Simulation summary

crystal & symmetry & case & method & result \\
\hline
monoclinic Cu$_{6}$PtO$_{8}$ (101) & C2/m & slab: large & DFT-r2SCAN & *H$_{2}$O adsorption energy ΔE from r2SCAN -1.29 eV; *NH$_{3}$ adsorption energy ΔE from r2SCAN -2.03 eV; r2SCAN adsorption energy difference (H$_{2}$O minus NH$_{3}$) 0.74 eV \\
monoclinic AgCu$_{4}$Pt$_{3}$O$_{8}$ (21$\bar{1}$) & P2/m & slab: large & DFT-r2SCAN & *H$_{2}$O adsorption energy ΔE from r2SCAN -1.35 eV; *NH$_{3}$ adsorption energy ΔE from r2SCAN -2.09 eV; r2SCAN adsorption energy difference (H$_{2}$O minus NH$_{3}$) 0.74 eV \\
triclinic Ni$_{12}$Pt$_{12}$Si$_{22}$BAs (001) & P1 & slab: large & DFT-r2SCAN & *H$_{2}$O adsorption energy ΔE from r2SCAN -0.64 eV; *NH$_{3}$ adsorption energy ΔE from r2SCAN -1.24 eV; r2SCAN adsorption energy difference (H$_{2}$O minus NH$_{3}$) 0.59 eV \\
Co16Ni13 & I-43m & (110) surface & DFT-r2SCAN & *H$_{2}$O adsorption energy ΔE from r2SCAN -0.62 eV; *NH$_{3}$ adsorption energy ΔE from r2SCAN -0.97 eV; r2SCAN adsorption energy difference (H$_{2}$O minus NH$_{3}$) 0.34 eV \\
monoclinic KCr$_{20}$S$_{32}$ (001) & C2/m & - & DFT-r2SCAN & *H$_{2}$O adsorption energy ΔE from r2SCAN -0.64 eV \\
rhombohedral tungsten diboride & R$\bar{3}$m & slab: large & DFT-r2SCAN & *H$_{2}$O adsorption energy ΔE from r2SCAN -0.80 eV; *NH$_{3}$ adsorption energy ΔE from r2SCAN -1.34 eV; r2SCAN adsorption energy difference (H$_{2}$O minus NH$_{3}$) 0.54 eV \\
monoclinic Mo$_{6}$GaSi$_{11}$ (001) & P2$_{1}$/m & slab: large & DFT-r2SCAN & *H$_{2}$O adsorption energy ΔE from r2SCAN -1.00 eV; *NH$_{3}$ adsorption energy ΔE from r2SCAN -1.38 eV; r2SCAN adsorption energy difference (H$_{2}$O minus NH$_{3}$) 0.38 eV \\
monoclinic MgIr$_{5}$Ag$_{2}$ (001) & P2/m & slab: large & DFT-r2SCAN & *H$_{2}$O adsorption energy ΔE from r2SCAN -0.42 eV; *NH$_{3}$ adsorption energy ΔE from r2SCAN -0.95 eV; r2SCAN adsorption energy difference (H$_{2}$O minus NH$_{3}$) 0.53 eV \\
orthorhombic Os$_{3}$Ir (010) & Pmmn & - & DFT-r2SCAN & *H$_{2}$O adsorption energy ΔE from r2SCAN -0.65 eV; *NH$_{3}$ adsorption energy ΔE from r2SCAN -1.24 eV; r2SCAN adsorption energy difference (H$_{2}$O minus NH$_{3}$) 0.59 eV \\
MoOsB4 & Pmmn & (011) surface & DFT-r2SCAN & *H$_{2}$O adsorption energy ΔE from r2SCAN -0.97 eV; *NH$_{3}$ adsorption energy ΔE from r2SCAN -1.41 eV; r2SCAN adsorption energy difference (H$_{2}$O minus NH$_{3}$) 0.44 eV \\
Cu3Si & I4/mmm & (112) surface, slab: large & DFT-r2SCAN & *H$_{2}$O adsorption energy ΔE from r2SCAN -0.25 eV; *NH$_{3}$ adsorption energy ΔE from r2SCAN -0.50 eV; r2SCAN adsorption energy difference (H$_{2}$O minus NH$_{3}$) 0.25 eV \\
tetragonal Cu$_{15}$Sb$_{4}$BS$_{20}$ & I$\bar{4}$ & slab: large & DFT-r2SCAN & *H$_{2}$O adsorption energy ΔE from r2SCAN -0.41 eV \\